DFT results

When CH2C(C)CC(CH)CH adsorbed on Ru(10-15) is calculated with rev-vdW-DF2, the q_Bader(ads) is -1.58 e, the Δφ on adsorption at 1.35 nm² per adsorbate is -0.25 eV and the largest harmonic frequency of the adsorbed species is 3055 cm⁻¹.